Simulation summary

Formula; Symmetry; System; Method; Remark; DOS within ~0.2 eV of EF [states/eV per atom]
ZrPd2Al5; -; (100) film, about 10 Å thick (on the ordered crystal's own axes), with In for the outermost Al; WC; doubtful; 0.425
trigonal Au6GeBi2; P-3m1, no. 164; -; SCAN+rVV10; -; 0.330